Task: estimate the DFT (LDA) result for GaInO3 in Pna21 (remark: doubtful: it includes the strain energy of another functional's geometry).
Answer: energy of mixing from In2O3 and Ga2O3 in the Pbcn structure -2.437 meV/atom